Computed values

When monoclinic HfO3SSn in Cm is calculated with r2SCAN, the D_calc is 7.253 g/cm^3, the average nearest-neighbor distance is 2.117 angstrom, the lattice constant a is 7.920 angstrom, the b-axis length is 6.713 angstrom, the lattice parameter c is 6.502 angstrom and the conventional-cell β is 91.83 degrees.
We ran LDA on an atomically thin sheet of orthorhombic Sb2Se3 in Pnma (2-layer slab) and found that its theoretical VBM–CBM gap is 0.7 eV. In the lab, bulk Sb2Se3 (orthorhombic, Pnma) shows a band gap of 1.2 eV (0 K, approximate).
When Hg_Ga in tetragonal ordered CuIn0.5Ga0.5Se2 in I-4 (1 in every 4 substituted) is calculated with PBEsol, the substitution energy is 1.2 eV.
When the (11-20) facet of rhombohedral ordered Sn0.25Ge0.75 in R3m (H-passivated thin film, t = 6.4 Å) is calculated with LDA, the conduction band minimum below the vacuum level is 3.7 eV.